Computed values

- tetragonal LuSbV2O8 in I-4m2: PBE+U total magnetic moment per atom 0.00 μB/atom
- monoclinic HfTi2VO8 (hafnium titanium vanadium oxide) in P2, (010) in-plane biaxial strain of +1.6%: HSE06 total magnetic moment per atom 0.08 μB/atom
- rhombohedral intermetallic Ni3Sn in R-3m, in the unit cell of Ni3Fe: PBE total magnetic moment per atom 0.18 μB/atom
- tetragonal manganese(II) chloride in P4_2/nmc, in the unit cell of ZnCl2: LDA total magnetic moment per atom 1.67 μB/atom